Computed values

Within r²SCAN+rVV10, a gain peak (mostly the O-H stretch of OH bonded to Ge; the higher in wavenumber of 2 such) in the infrared difference spectrum (after less before, reacting groups only, field normal to the surface, 20 cm-1 line width) of the step O-H* + HfCl4 → O-HfCl3* + HCl on Ge(100)-(2×1):H,OH (one of each per dimer, OH at the same end of every dimer in a row) (simulation cell of 1.3 nm²) (remark: the product may have lower forms) is found to have a harmonic wavenumber of 3779 cm-1.
The band of the scissor of CH2 bonded to C and N (mixed with the antisymmetric deformation of CH3 bonded to C; antisymmetric deformation of CH3 bonded to N; 2 modes per cell) at the reacting site after the step Hf(NEtMe)4 → Hf(NEtMe)3* + NEtMe* on clean Si(100)-p(2×2) with buckled dimers (simulation cell of 1.2 nm²) was studied in r²SCAN+rVV10 (remark: the product may have lower forms), where its harmonic wavenumber (intensity-weighted mean) equals 1454 cm-1 and its harmonic wavenumber with D in place of H equals 1051 cm-1.
Within RPBE at r²SCAN's lattice, F incorporated on the O sublattice neighboring Hf incorporated on the Si sublattice in alpha-quartz SiO₂ (charge +1, C1 symmetry, local vibrational mode: the only one found about its light atoms, mainly a stretch of Si-F, in a phonon gap) (remark: its lab check passed, but had no case like this; further local modes may be missing) is found to have a harmonic wavenumber of 902 cm-1.
The band of the bend of OH bonded to two Hf (the highest in wavenumber of 3 such; 3 modes per cell) at the reacting site before the step O-H* + HfCl4 → O-HfCl3* + HCl on hydroxylated m-HfO₂(001) with 7.6 bridging OH/nm² (simulation cell of 1.1 nm²) was studied in rev-vdW-DF2 (remark: such values missed their lab check in r2SCAN+rVV10), where its harmonic wavenumber (intensity-weighted mean) equals 1105 cm-1.
Within RPBE at r²SCAN's lattice, Ge incorporated on the Ga sublattice neighboring interstitial N in wurtzite GaN [P6₃mc] (charge 0, Cs symmetry, local vibrational mode: the 2nd highest of 5, mostly of atoms other than the defect's N) is found to have a harmonic wavenumber of 911 cm-1.
Within PBEsol at r²SCAN's lattice, F on O's site next to interstitial H in HfZrO4 [Pc] (polar orthorhombic phase, Hf and Zr in alternate (001) planes, charge 0, at a 3-fold site of O, C1 symmetry, local vibrational mode: the 3rd highest of 3) is found to have a harmonic wavenumber (96-site cell, one k-point) of 1020 cm-1.
Within hybrid DFT (HSE06), P incorporated on the Se sublattice neighboring a H interstitial defect in 2H-WSe₂ [P6₃/mmc] (2H polytype, at the measured lattice, charge 0, C3v symmetry, local vibrational mode: the highest of 4, mainly a stretch of P-H) is found to have a harmonic wavenumber of 2459 cm-1.
gaseous InOBr (name: bromooxoindium) was studied in ωB97X-D3(BJ), where its harmonic wavenumber (mode 1 of 4 in ascending order) equals 124 cm-1, its harmonic wavenumber (mode 2 of 4 in ascending order) equals 125 cm-1, its harmonic wavenumber (mode 3 of 4 in ascending order) equals 287 cm-1 and its harmonic wavenumber (mode 4 of 4 in ascending order) equals 826 cm-1.
gaseous SiH2⁺ (doublet, cation of: silylene) was studied in ωB97X-D3(BJ), where its harmonic wavenumber (mode 1 of 3 in ascending order) equals 915 cm-1, its harmonic wavenumber (mode 2 of 3 in ascending order) equals 2198 cm-1 and its harmonic wavenumber (mode 3 of 3 in ascending order) equals 2271 cm-1.
Within DFT (PBEsol), the band of the bend of NH bonded to two Si (the 2nd highest in wavenumber of 4 such; one mode per cell) at the reacting site after the step N-H* + Si(nPr)Cl3 → N-Si(nPr)Cl2* + HCl on (0001) face of beta-Si₃N₄ carrying 6.0 NH₂ sites and 6.0 NH sites per nm² (simulation cell of 1.5 nm²) (remark: such values missed their lab check in r2SCAN+rVV10; the product may have lower forms) is found to have a harmonic wavenumber of 1190 cm-1.
Within DFT (r2SCAN), Al on Ga's site next to a vacancy of Zn in InGaZnO4 [P2/m] (Ga and Zn ordered in rows, charge -2, C1 symmetry, local vibrational mode: the only one found about its light atoms, mainly a stretch of O-Al) (remark: its lab check passed, but had no case like this) is found to have a harmonic wavenumber of 802 cm-1 and a harmonic wavenumber (¹⁸O in place of ¹⁶O at an O 1.77 Å from the defect's Al) of 770 cm-1.
gaseous ScFCl2 (name: dichlorofluoroscandium) was studied in ωB97X-D3(BJ), where its harmonic wavenumber (mode 1 of 6 in ascending order) equals 84 cm-1, its harmonic wavenumber (mode 2 of 6 in ascending order) equals 98 cm-1, its harmonic wavenumber (mode 3 of 6 in ascending order) equals 137 cm-1, its harmonic wavenumber (mode 4 of 6 in ascending order) equals 389 cm-1, its harmonic wavenumber (mode 5 of 6 in ascending order) equals 494 cm-1 and its harmonic wavenumber (mode 6 of 6 in ascending order) equals 718 cm-1.
Within HSE06 at r²SCAN's lattice, a H interstitial defect in zinc-blende InP (charge +1, C3v symmetry, local vibrational mode: the highest of 4 found about its light atoms, mainly a stretch of P-H) (remark: further local modes may be missing) is found to have a harmonic wavenumber (64-site cell, one k-point) of 2413 cm-1.
Within ωB97X-D3(BJ), gaseous V(OH) (name: hydroxovanadium) is found to have a harmonic wavenumber (mode 1 of 3 in ascending order) of 539 cm-1, a harmonic wavenumber (mode 2 of 3 in ascending order) of 692 cm-1 and a harmonic wavenumber (mode 3 of 3 in ascending order) of 3893 cm-1.
Within rev-vdW-DF2, the band of the O-H stretch of hydrogen-bonded OH bonded to two Al (2 modes per cell) at the reacting site before the step O-H* + MoOCl4 → O-MoOCl3* + HCl on hydroxylated α-Al₂O₃(0001) with a bridging OH density of 15.3 nm⁻² (simulation cell of 1.4 nm²) (remark: such values missed their lab check in r2SCAN+rVV10) is found to have a harmonic wavenumber (intensity-weighted mean) of 3428 cm-1.
Within ωB97X-D3(BJ), gaseous NiFCl (name: chlorofluoronickel) is found to have a harmonic wavenumber (mode 1 of 4 in ascending order) of 86 cm-1, a harmonic wavenumber (mode 2 of 4 in ascending order) of 88 cm-1, a harmonic wavenumber (mode 3 of 4 in ascending order) of 423 cm-1 and a harmonic wavenumber (mode 4 of 4 in ascending order) of 714 cm-1.
Within PBEsol at r²SCAN's lattice, a substitutional Be impurity neighboring a H interstitial defect in cubic diamond (C) (charge -1, Cs symmetry, local vibrational mode: the 2nd highest of 3) is found to have a harmonic wavenumber of 1655 cm-1.
A loss peak (mostly the N-H stretch of weakly hydrogen-bonded NH bonded to three Al) in the infrared difference spectrum (after less before, reacting groups only, field normal to the surface, 20 cm-1 line width) of the step N-H* + Hf(NEtMe)4 → N-Hf(NEtMe)3* + HNEtMe on AlN(101̄0) fully covered with Al–NH₂ and N–H groups (one adsorbate per top-layer Al or N) (simulation cell of 0.9 nm²) was studied in r²SCAN+rVV10 (remark: noisy force constants; the product may have lower forms), where its harmonic wavenumber equals 3293 cm-1.
Within rev-vdW-DF2, the band of the O-H stretch of OH bonded to two Zr (one mode per cell) at the reacting site before the step O-H* + SiMe3(NMe2) → O-SiMe3* + HNMe2 on hydroxylated m-ZrO₂(1̄11) with 4.5 bridging OH/nm² (simulation cell of 1.3 nm²) (remark: such values missed their lab check in r2SCAN+rVV10) is found to have a harmonic wavenumber of 3652 cm-1.
Within ωB97X-D3(BJ), gaseous SnHI2 (name: hydridodiiodotin) is found to have a harmonic wavenumber (mode 1 of 6 in ascending order) of 55 cm-1, a harmonic wavenumber (mode 2 of 6 in ascending order) of 209 cm-1, a harmonic wavenumber (mode 3 of 6 in ascending order) of 234 cm-1, a harmonic wavenumber (mode 4 of 6 in ascending order) of 456 cm-1, a harmonic wavenumber (mode 5 of 6 in ascending order) of 517 cm-1 and a harmonic wavenumber (mode 6 of 6 in ascending order) of 1854 cm-1.
Within ωB97X-D3(BJ), gaseous InFI2⁺ (doublet, cation of: fluorodiiodoindium) is found to have a harmonic wavenumber (mode 1 of 6 in ascending order) of 75 cm-1, a harmonic wavenumber (mode 2 of 6 in ascending order) of 91 cm-1, a harmonic wavenumber (mode 3 of 6 in ascending order) of 96 cm-1, a harmonic wavenumber (mode 4 of 6 in ascending order) of 170 cm-1, a harmonic wavenumber (mode 5 of 6 in ascending order) of 229 cm-1 and a harmonic wavenumber (mode 6 of 6 in ascending order) of 684 cm-1.
Within HSE06 at r²SCAN's lattice, antisite C on the Si sublattice neighboring interstitial C in 4H-SiC [P6₃mc] (4H polytype, charge -1, Cs symmetry, local vibrational mode: the 2nd highest of 2) is found to have a harmonic wavenumber of 1113 cm-1.
The band of the rock of CH2 bonded to C and S (mixed with the rock of CH3 bonded to C; one mode per cell) at the reacting site after the step EtSH → SEt* + H* (EtSH dissociates at a bond to H) on Co(0001) (clean) (simulation cell of 0.8 nm²) was studied in rev-vdW-DF2 (remark: such values missed their lab check in r2SCAN+rVV10; the product may have lower forms), where its harmonic wavenumber equals 739 cm-1.
The band of the O-H stretch of hydrogen-bonded OH bonded to Si (mixed with the N-H stretch of hydrogen-bonded NH bonded to two Si; the lower in wavenumber of 2 such; one mode per cell) on amorphous Si₂N₂O with surface NH₂ (1.7 nm⁻²), OH (3.4 nm⁻²) and NH (3.4 nm⁻²) (simulation cell of 1.2 nm²) was studied in r²SCAN+rVV10 (remark: such values missed their lab check in r2SCAN+rVV10; one small patch, and a learned potential made the glass), where its harmonic wavenumber equals 3576 cm-1 and its harmonic wavenumber with D in place of H equals 2604 cm-1.
Within hybrid DFT (HSE06), N incorporated on the S sublattice neighboring Ta incorporated on the Mo sublattice in 2H-MoS₂ (2H polytype, at the measured lattice, charge 0, Cs symmetry, local vibrational mode: the highest of 4, mainly a stretch of Ta-N) is found to have a harmonic wavenumber of 623 cm-1.